Computed values

| formula | symmetry | system | method | remark | result |
|---|---|---|---|---|---|
| MoAlSi (11-21) surface | P3212, no. 153 | - | the study of adsorption in HSE06 (starting from r²SCAN's structures) | - | HSE06 adsorption energy of H -0.58 eV; HSE06 adsorption energy of N -1.00 eV; E_ads(H) − E_ads(N) (HSE06) 0.42 eV |
| Pt2In3 | P-3m1 | (01-11) surface | the study of adsorption in HSE06 (starting from r²SCAN's structures) | - | HSE06 adsorption energy of H 0.04 eV; HSE06 adsorption energy of S -0.23 eV; E_ads(H) − E_ads(S) (HSE06) 0.27 eV |
| Tm3TaPt12 (114) surface | P4/mmm, no. 123 | - | the study of adsorption in HSE06 (starting from r²SCAN's structures) | - | HSE06 adsorption energy of H -1.05 eV; HSE06 adsorption energy of S -2.21 eV; E_ads(H) − E_ads(S) (HSE06) 1.16 eV |
| LiSi2P3 (110) surface | Cmc21, no. 36 | slab: large | the study of adsorption in HSE06 (starting from r²SCAN's structures) | - | HSE06 adsorption energy of H 0.01 eV |
| Pt4Ge2As3Se3 (001) surface | P21, no. 4 | - | the study of adsorption in HSE06 (starting from r²SCAN's structures) | - | HSE06 adsorption energy of H -0.22 eV; HSE06 adsorption energy of S 0.32 eV; E_ads(H) − E_ads(S) (HSE06) -0.53 eV |
| VRh2Al4 | I4/mmm | (001) surface | the study of adsorption in HSE06 (starting from r²SCAN's structures) | - | HSE06 adsorption energy of H -0.74 eV; energy of adsorption of CO from the Heyd–Scuseria–Ernzerhof (HSE06) functional -1.59 eV; atomic hydrogen adsorption energy minus CO adsorption energy with the HSE06 hybrid functional 0.85 eV |
| Nb4Al2C3 | P63/mmc | (0001) surface | the study of adsorption in HSE06 (starting from r²SCAN's structures) | - | HSE06 adsorption energy of H -0.55 eV |
| BeZn2Si3As6 (110) surface | I-42d, no. 122 | slab: large | the study of adsorption in HSE06 (starting from r²SCAN's structures) | - | HSE06 adsorption energy of H 0.04 eV |
| CdIn2SiP4 | I-42m | (102) surface, slab: large | the study of adsorption in HSE06 (starting from r²SCAN+rVV10's structures) | - | HSE06 adsorption energy of H -0.11 eV |
| MgCd2O3 (131) surface | C2/m, no. 12 | - | the study of adsorption in HSE06 (starting from r²SCAN's structures) | at this coverage | HSE06 adsorption energy of H -0.21 eV |
| TaGe (001) surface | P4/nmm, no. 129 | - | the study of adsorption in HSE06 (starting from r²SCAN's structures) | - | HSE06 adsorption energy of H 0.07 eV; HSE06 adsorption energy of Cl -0.26 eV; E_ads(H) − E_ads(Cl) (HSE06) 0.32 eV |
| Sc3RhS6 (001) surface | C2/c, no. 15 | slab: large | the study of adsorption in HSE06 (starting from r²SCAN+D4's structures) | - | HSE06 adsorption energy of H -0.03 eV |